| crystal | space group | method | max. atomic moment [μ_B] | μ_0M [T] | spin polarization ratio at the Fermi energy (absolute value) [%] | energy gain of the FM state over the most stable alternative spin configuration [meV per magnetic atom] |
|---|---|---|---|---|---|---|
| Zr2TiN | R-3m | r2SCAN | 1.16 | 0.00 | 0.00 | -81 |